Computed values

amorphous In-Zn-O with In:Zn = 2:1, O atom (bonded to 4 In at 2.14 to 2.22 Å), defect-free, quenched sample 1 by r2SCAN with semicore states (remark: such values missed their lab check; a learned potential made the glass) -> ¹⁷O NMR quadrupolar coupling parameter C_Q 2.51 MHz
InGaZnO₄ with an amorphous structure, O atom (bonded to 1 In, 1 Ga and 2 Zn; 2.62 Å from the defect) at interstitial H (charge -1; as H on metal; nearest metals Zn at 1.7 Å, Ga at 1.8 Å, Zn at 2.7 Å, Ga at 2.9 Å and Zn at 3.0 Å) by HSE06 on r2SCAN geometries (remark: such values missed their lab check; a learned potential made the glass; usually not the lowest form at this charge) -> ¹⁷O NMR quadrupolar coupling parameter C_Q 2.57 MHz